When N2O (Pnma) (+3.38% shear strain between [001] and [100]) is calculated with r²SCAN+D3(BJ), the energy relative to the unstrained cell is -0.191 meV/atom and the shear stress is 0.136 GPa. We ran MACE-MPA-0 (machine-learned potential) on InBi (P4/nmm, No. 129) (under biaxial strain of +4.5% in the (100) plane) and found that its energy relative to the unstrained cell is 10.42 meV/atom and its mean in-plane stress, positive in tension is 1.129 GPa. When moganite (SiO2) (under biaxial strain of +1.6% in the (010) plane) is calculated with BKS (force field) (remark: doubtful), the energy relative to the unstrained cell is 3.833 meV/atom and the mean in-plane stress, positive in tension is 3.159 GPa. When Ba2HgSbBi (Cmc21) (+1.5% biaxial strain in the (001) plane, other dimensions held) is calculated with PBEsol, the energy relative to the unstrained cell is 3.956 meV/atom and the mean in-plane stress, positive in tension is 1.187 GPa. When La2PdAs2 (P63/mmc, No. 194) (under biaxial strain of +2% in the (0001) plane) is calculated with PET-OMAD-S (machine-learned potential), the energy relative to the unstrained cell is 7.520 meV/atom and the mean in-plane stress, positive in tension is 2.412 GPa. When TiNiAl6 (C2, No. 5) (ε_[100] = -1.6%, uniaxial) is calculated with MEAM (force field), the energy relative to the unstrained cell is 1.234 meV/atom and the uniaxial stress, positive in tension is -1.634 GPa. When PbHfS3 (R-3, No. 148) (+1.5% shear, axes [11-20] and [0001]) is calculated with SevenNet-l3i5 (machine-learned potential), the energy relative to the unstrained cell is 0.245 meV/atom and the shear stress is 0.207 GPa. We ran r²SCAN+D3(BJ)-ATM on Na2H11PO8 (Pmn21, No. 31) (+3% uniaxial deformation along [100], cell otherwise fixed) and found that its energy relative to the unstrained cell is 1.365 meV/atom and its uniaxial stress, positive in tension is 1.529 GPa. When SrLa2Te2F4 (I4/mmm, No. 139) (ε_[001] = -1%, uniaxial) is calculated with PET-OMat-S (machine-learned potential), the energy relative to the unstrained cell is 0.495 meV/atom and the uniaxial stress, positive in tension is -0.722 GPa. We ran PBEsol on ordered Cd0.625Hg0.375Se0.75Te0.25 (R3m, No. 160) (ε_[1-100] = -0.75%, uniaxial) and found that its energy relative to the unstrained cell is 0.157 meV/atom and its uniaxial stress, positive in tension is -0.256 GPa. When CaLa2Ni4Ga2 (C2/m, No. 12) (+0.75% shear, axes [001] and [010]) is calculated with MACE-MPA-0 (machine-learned potential), the energy relative to the unstrained cell is 0.083 meV/atom and the shear stress is 0.185 GPa. We ran MACE-MPA-0 (machine-learned potential) on epsilon1-Cu3Ge (Pmmn, No. 59) (ε_[010] = +2.4%, uniaxial) and found that its energy relative to the unstrained cell is 2.172 meV/atom and its uniaxial stress, positive in tension is 2.126 GPa.